r2SCAN+rVV10 run on substrate-free alpha-Al₂O₃ film (R3̄c corundum) with (011̄2) orientation and 8 layers of cations, indices referred to a 4.8 × 4.8 × 13.0 Å cell, 1 O adsorbed as peroxide per 24 Å² surface cell on each side (remark: not checked against measurements) finished: surface stress f along the 4.75 Å cell axis (f > 0 for tension) = -0.71 N/m, surface stress component perpendicular to the 4.75 Å axis (positive in tension) = 0.84 N/m, shear surface stress abs(f12) (axis 1 along the 4.75 Å lattice vector) = 0.00 N/m